Within ωB97X-D3(BJ), gaseous SeHBr (name: bromohydridoselenium) is found to have a ZPE of 0.223 eV.
Within scalar-relativistic r2SCAN, a free pair of neutral sodium and iodine atoms (lowest electronic state found, positive if the I end is positive) is found to have a dipole moment at R = 0.5 Å of -0.42 D, a dipole moment at R = 0.6 Å of 4.22 D, a dipole moment at R = 0.7 Å of 3.14 D, a dipole moment at R = 0.8 Å of 1.10 D, a dipole moment at R = 0.9 Å of -0.24 D and a dipole moment at R = 1 Å of -1.06 D.
Within r2SCAN+rVV10//rev-vdW-DF2, the reaction RhCl(PF3)2* + Si* → Rh(PF3)2* + SiCl* on Si-terminated MnP-type RhSi(011) (axes b < a < c) (remark: the same calculation in rev-vdW-DF2 missed its lab check; a lower minimum lies just before the saddle) is found to have a reaction barrier referenced to the separately adsorbed reactants of 0.47 eV.
Argon at an interstitial site (Arᵢ) in o-HfO₂ [Pca2₁] was studied in DFT-r2SCAN (remark: the guest may have taken a host atom's site), where its nearest-neighbour Ar–Hf distance, charge state +3 equals 2.45 Å and its nearest-neighbour Ar–Hf distance, charge state +2 equals 2.44 Å.